formula, system, method, remark, 2D stress along the metal-oxygen chain axis (positive if tensile) [N/m], 2D stress along the halogen-bridged axis (positive if tensile) [N/m]
NbOI₂-type NbOCl₂ monolayer, "at +2% strain along the metal-oxygen chain axis with the other axis held, relaxed from a polar start", DFT (r2SCAN), not checked against measurements, 1.83, 0.12